compound  case  method  ⁶⁷Zn quadrupolar coupling constant C_Q [MHz]  spin density integrated over the atom's Voronoi cell [electrons]
wurtzite zinc oxide  Mg(Zn)–Cu(Zn) center, charge +1, spin 1, about C1 symmetry, nucleus: Zn with 4 O at 1.95 to 2.04 Å, 3.29 Å from the atom with the most spin  DD-PBE0 on HSE06 geometries  11.5  0.004